Simulation summary

CuAuF5 (C2/c, #15) | r²SCAN+U+rVV10 | average Bader volume of Cu 9.8 Å3 | average Bader volume of Au 17.1 Å3 | average Bader volume of F 12.8 Å3
Sr2Ag2Ga (C2/m, #12) | r²SCAN | reflectivity at 450 nm 59 % | reflectivity at 550 nm 60 % | reflectivity at 633 nm 60 % | reflectivity at 650 nm 60 %